Calculated properties

## α-quartz silicon dioxide, O–Zr defect pair (O(i)–Zr(Si)), total magnetic moment 1 μB for q = -1 and 0 μB for q = -2, metastable configuration at q = -1
HSE06 results
mass-weighted displacement ΔQ between the charge states (-1/-2): 3.69 amu^½ Å
largest displacement of an atom between the charge states (-1/-2): 0.49 Å

## O/InP(110) (single adatom, bare surface)
rev-vdW-DF2 results
remark: not checked against measurements
adsorption energy from the free atom (negative if bound): -4.888 eV

## gaseous AsH2(CF3), name: (trifluoromethyl)arsine
binary-encounter-Bethe (BEB) theory on G0W0 levels//ωB97X-D3(BJ) results
remark: not checked against measurements
electron energy at the peak of the ionization cross section: 92 eV

## transition state of the gas-phase abstraction Sc(Me-amd)Cp2 + H → Sc(CH3NC(CH3)NCH2)Cp2 + H2, doublet path; Me-amd: N,N'-dimethylacetamidinate
ωB97X-D3(BJ) results
magnitude of the imaginary frequency: 1074 cm-1
total Hirshfeld charge on the first reactant's atoms: 0.06 e
net spin population on the first reactant's atoms: 0.46

## amorphous In-Zn oxide (In:Zn = 1:2), In atom (bonded to 6 O; 3.37 Å from the defect) at interstitial H (charge +1; as a hydroxyl; nearest metals Zn at 2.4 Å, Zn at 2.5 Å, Zn at 2.6 Å, Zn at 2.7 Å and In at 2.7 Å)
r2SCAN results
remark: not checked against measurements; a learned potential made the glass; without the cell's charged background, about 0.2 eV higher per unit of positive charge; with the core hole its sign may differ
initial-state In 1s binding-energy shift (relative to its element's mean in the defect-free film): -0.30 eV
initial-state In 1s binding-energy shift (relative to the same atom without the defect): 0.01 eV

## Y solute at the Σ9(221)[1-10] STGB in bcc Mo, solute concentration at the boundary of 1 atom/0.89 nm²
PBEsol results
remark: only its sign in r2SCAN was checked against measurements
Rice-Wang change in the work of separation per solute atom (negative if embrittling) (solute at its most stable site on either fracture surface): -1.14 eV

## otherwise hydrogen-terminated diamond(111), reaction H(g) + SiH3* → SiH2* + H2(g) (abstraction by a radical) at a surface C atom, adjacent C-H group, surface supercell of 0.88 nm²
r2SCAN+rVV10 results
remark: not checked against measurements
adsorption energy before reaction (negative if bound): -0.11 eV
reaction energy (from the separated reactants to the separated products): -0.81 eV
reaction energy (from the separated reactants to the adsorbed products, before desorption): -0.86 eV
desorption energy of the gaseous product: 0.04 eV

## adsorbate-free Si(001)-(2x1), band of the rock of GeH3 bonded to Si (mixed with the motion of the slab's own bonds; 2 modes per cell) at the reacting site after the step GeH4(g) → GeH3* + H* (at the two atoms of one dimer (bare Si and bare Si)), cell covering 2.4 square nanometres
rev-vdW-DF2 results
remark: not checked against measurements; the product may have lower forms
infrared intensity (per cell, field normal to the surface): 1.2 km/mol

## hafnium dioxide (HfO2) in Pca2_1, N–C defect pair (N(O)–C(O)), charge 0, spin 1/2, on the O site with 4 Hf at a mean 2.18 Å and the O site with 4 Hf at a mean 2.18 Å, about C1 symmetry, nucleus: O with 3 Hf at 2.04 to 2.15 Å, 2.73 Å from the atom with the most spin
HSE06 results
remark: the electron may be partly the host's own
isotropic ¹⁷O hyperfine coupling a: -8.31 MHz
axial ¹⁷O hyperfine coupling b (A∥ = a + 2b): -4.43 MHz
quadrupole coupling eQVzz/h of ¹⁷O: 1.76 MHz
field-gradient asymmetry η: 0.23
net spin on the atom (in its Voronoi cell): 0.031 electrons
net s spin on the atom (in its PAW sphere): 0.001 electrons

## Al in Fm-3m, dissolved Na
optB86b-vdW on r2SCAN geometries results
remark: the same calculation in r2SCAN missed its lab check on differences between solutes
equilibrium activation energy of diffusion by vacancies, from its most stable site: 1.01 eV

## first transition state for Ga-N bond cleavage by F⁻ in the GaN cluster model GaCl2(H2O)-NHGa(OH)2(H2O) in water, 3 further explicit waters, etchant at 1 mol/L, a path on which the metal first binds the new group; at this point: Ga-F forms and 2 H transfers
B3LYP-D4/C-PCM results
Ga-N distance (bond to the leaving group): 1.958 Å
magnitude of the imaginary frequency: 114 cm-1
Ga-F distance (forming bond): 2.529 Å
angle between the forming bond and the bond to the leaving group: 78 degrees

## gas-phase dissociative electron attachment e⁻ + TePhCl → TeCl + Ph⁻
r2SCAN-D4//ωB97X-D3(BJ) results
remark: not checked against measurements
thermochemical threshold energy at 0 K: 1.64 eV

## AlN (wurtzite), Be content 25% and Ti content 25% of cation sites, fully relaxed, single Al24Be12Ti12N48 SQS
r2SCAN+rVV10 results
mean bond length of Be: 1.778 Å
mean bond length of Ti: 1.922 Å

## gas-phase dissociative electron attachment e⁻ + AsH(NEt2)2 → As(NEt2)2⁻ + H
r2SCAN-D4//ωB97X-D3(BJ) results
remark: not checked against measurements
thermochemical threshold energy at 0 K: 1.90 eV

## gaseous ZrS, name: zirconium monosulfide
binary-encounter-Bethe (BEB) theory on G0W0 levels//ωB97X-D3(BJ) results
remark: not checked against measurements; a ground state's spin is unsure; spin-contaminated
electron-impact ionization rate coefficient (Maxwellian electrons, kT = 2 eV): 1.8e-15 m³/s
electron-impact ionization rate coefficient (Maxwellian electrons, kT = 3 eV): 8.7e-15 m³/s
electron-impact ionization rate coefficient (Maxwellian electrons, kT = 5 eV): 3.6e-14 m³/s
electron-impact ionization rate coefficient (Maxwellian electrons, kT = 10 eV): 1.2e-13 m³/s

## reactant complex of the gas-phase ligand exchange YCp3 + AlCl3 → YCp2Cl + AlCpCl2, spin singlet
PW6B95-D3(BJ)//ωB97X-D3(BJ) results
remark: not checked against measurements
enthalpy at 298 K relative to the separated reactants: -90.9 kJ/mol

## zinc-blende ZnS(110), with one H2S for each top Zn, a third of them split into SH and H, O atom (in OH; bonded to H, and to S of the surface; accepting an H bond from S, donating an H bond to S) of reacted atomic O (turned into OH (with H from the slab, on S)), coverage 0.82 per nm²
PBEsol ΔSCF on r2SCAN+rVV10 geometries results
remark: its lab check passed, but had no case like this; the surface is metastable, as it has a lower form; other products may be lower; less sure, as electrons probably drifted into a level that the hole pulls down
core-level O 1s binding energy (from the vacuum level of the adsorbate-free surface, calibrated to one measured line): 537.57 eV

## bare CoSi2(111), ending in a Si-Co-Si trilayer, ordered monolayer of the amine C6H7N (R-NH2 → RNH2*, R = phenyl), 3.28 molecules per nm², 2 per cell
BEEF-vdW on rev-vdW-DF2 geometries results
remark: not checked against measurements; not every molecule is bonded to the surface
reaction energy per molecule (from the uncoated surface and the gas, negative if favourable): -0.74 eV

## bare tetragonal SrTiO3(001), SrO-ended, ordered monolayer of the alcohol C8H18O (R-OH → RO* + H*, R = octyl, H* on a surface anion), 4.95 molecules per nm², 3 per cell
BEEF-vdW on rev-vdW-DF2 geometries results
remark: this kind of calculation missed its lab check; such changes were mostly too negative
change in work function on coating (the step in the vacuum level, with no band bending): 2.00 eV

## hexagonal lanthanum(III) oxide, Y–Ge defect pair (Y(La)–Ge(La)), charge 0, spin 1/2, about Cs symmetry, nucleus: La with 7 O at 2.38 to 2.78 Å, 3.93 Å from the atom with the most spin, mean of 2 alike
HSE06 results
remark: this charge is never the stable one
net spin on the atom (in its Voronoi cell): 0.005 electrons
net d spin on the atom (in its PAW sphere): 0.002 electrons
net f spin on the atom (in its PAW sphere): 0.001 electrons

## amorphous Ga-Zn oxide (Ga:Zn = 2:1), Ga atom (bonded to 4 O; 3.52 Å from the defect) at an O vacancy holding two H (charge 0; as two H on metals; the missing O was bonded to 3 Ga; nearest metals Ga at 1.8 Å, Ga at 2.1 Å, Ga at 2.2 Å, Zn at 3.4 Å and Ga at 3.5 Å)
HSE06 on r2SCAN geometries results
remark: such values missed their lab check; a learned potential made the glass
quadrupole coupling C_Q of ⁷¹Ga: 30.6 MHz

## all-amorphous Al2O3-on-InGaZn4O7 stack, Zn atom (bonded to 3 O at 2.00 to 2.05 Å and 1 Zn at 2.78 Å; 1.7 Å from the defect's centre; 1.4 Å into the amorphous InGaZn4O7 from the interface) at an O vacancy (charge 0; 2.2 Å into the amorphous InGaZn4O7 from the interface) in a stack
r2SCAN ΔSCF on HSE06 geometries results
remark: atoms' shifts narrowly missed their lab check; one small model of the interface
core-level Zn 2p binding-energy shift (relative to the same atom without the defect): 0.17 eV

## transition state of the gas-phase oxidative addition CuCp + SiH2Cl2 → Cu(SiH2Cl)CpCl, on the singlet surface
ωB97X-D3(BJ) results
Si-Cl distance (breaking bond): 2.30 Å
Si-Cl Mayer bond order (breaking bond): 0.61
Cu-Si distance (forming bond): 2.37 Å
Cu-Si Mayer bond order (forming bond): 0.47
Cu-Cl distance (forming bond): 2.14 Å
Cu-Cl Mayer bond order (forming bond): 0.68

## anatase (titania), Cr at the Ti position, charge +1, spin 1/2, about Cs symmetry, nucleus: O with 1 Cr at 1.90 Å and 2 Ti at 1.96 to 1.98 Å, 1.9 Å from the atom with the most spin, mean of 2 alike
HSE06 results
principal ¹⁷O hyperfine value (smallest in size): 5.98 MHz
principal ¹⁷O hyperfine value (middle in size): -7.69 MHz
principal ¹⁷O hyperfine value (largest in size): 11.2 MHz
core-polarization part of the isotropic ¹⁷O hyperfine coupling: 1.33 MHz

## a-In–Ga–Zn–O with cation ratio In:Ga:Zn = 2:3:1, O atom (neighbours Ga at 1.90 Å (which has 4 O), Zn at 2.03 Å (4 O), In at 2.08 Å (4 O), In at 2.41 Å (5 O); 2.58 Å from the defect) at an O vacancy (charge +2; the missing O was bonded to 4 In; nearest metals In at 2.0 Å, In at 2.3 Å, In at 2.3 Å, In at 2.4 Å and Ga at 3.8 Å), broadened by 1 eV, energy scale aligned to the experimental peak of ZnO
r2SCAN with a full core hole results
remark: not checked against measurements; a learned potential made the glass; includes a lasting rearrangement of the glass
peak cross-section of the O K-edge absorption (1st of 2 peaks): 1.03 Mb
peak cross-section of the O K-edge absorption (2nd of 2 peaks): 1.05 Mb

## 5-atom Cu cluster on the bare GaAs(110) surface, lowest-energy isomer identified, without surface reaction
rev-vdW-DF2 results
remark: the same calculation in r2SCAN+rVV10 missed its lab check; may include a change of the surface itself; an atom lies within the surface; includes a change of depth between the clusters
energy to split into adsorbed clusters of 3 and 2 atoms: 0.73 eV

## Ga at the Σ5 (001) twist grain boundary in fcc Cu, one solute atom per 0.64 nm²
r2SCAN results
remark: only its sign was checked against measurements
Rice-Wang change in the work of separation per solute atom (negative if embrittling) (solute at its most stable site on either fracture surface): -0.29 eV
change in the work of separation per area (solute at its most stable site on either fracture surface): -0.07 J/m²

## Ni2Si in Pnma, La on Si's site
r2SCAN results
remark: not checked against measurements
solution energy (against bulk La and bulk Si): 3.72 eV

## amorphous In-Ga mixed oxide with a molar In-to-Ga ratio of 2:1, In atom (bonded to 5 O; 2.02 Å from the defect) at an O vacancy (charge +2; the missing O was bonded to 2 In and 1 Ga; nearest metals Ga at 2.0 Å, In at 2.0 Å, In at 2.5 Å, In at 3.4 Å and In at 3.4 Å)
r2SCAN results
remark: such values missed their lab check, which had only other elements; a learned potential made the glass
quadrupole coupling C_Q of ¹¹⁵In: -62 MHz
field-gradient asymmetry η: 0.25

## pristine In0.5Ga0.5As (110) facet, S atom (bonded to H and C, and to Ga of the surface) of intact adsorbed EtSH, coverage = 0.69/nm2
r2SCAN+rVV10 results
remark: the alloy is an ordered stand-in
bond length S-H: 1.37 Å
bond length S-C: 1.83 Å
bond length S-Ga (to the surface): 2.50 Å
height above the adsorbate-free surface's top heavy atom: 1.6 Å

## β-trisilicon tetranitride, Si–Al defect pair (Si(N)–Al(Si)), N site surrounded by 3 Si atoms averaging 1.73 Å away, m_tot(q = +2) = 0 μB, m_tot(q = +1) = 1 μB
HISS results
remark: it has rearranged away from the named sites; one charge is never the lowest (negative U); such barriers missed their lab check, and real ones can be far lower
Marcus capture barrier (electron capture at charge +2): 0.93 eV
classical capture barrier from the configuration-coordinate curves (hole capture at charge +1): 0.04 eV
Marcus capture barrier (hole capture at charge +1): 0.02 eV

## all-amorphous HfO2-on-In3GaZn2O8 stack, Hf atom (bonded to 6 O at 2.05 to 2.14 Å; 2.3 Å from the defect's centre; 1.2 Å into the amorphous HfO2 from the interface) at an O vacancy (charge +2; 0.7 Å into the amorphous In3GaZn2O8 from the interface) in a stack
PBEsol ΔSCF on HSE06 geometries results
remark: atoms' shifts narrowly missed their lab check; one small model of the interface; the frozen core made Hf's shifts 21% too large in test molecules
core-level Hf 4f binding-energy shift (relative to the mean line inside the amorphous HfO2 without the defect): 0.31 eV
initial-state part of the Hf 4f shift (relative to the mean line inside the amorphous HfO2 without the defect): 0.31 eV
final-state (screening) part of the Hf 4f shift (relative to the mean line inside the amorphous HfO2 without the defect): 0.00 eV